{"formula": "excess fluorine atom in a-Ti47N33O20", "case": "results from individual cells averaged", "xc": "DFT (r2SCAN)", "remark": "not checked against measurements; the glass itself settled at a saddle, which makes this unsure; a cell of the glass isn't fully settled; the settled glass's own saddles weren't calculated, which makes the barrier unsure; a learned potential made the glass", "zero-point vibrational correction to E_P from F2 gas [eV]": 0.02}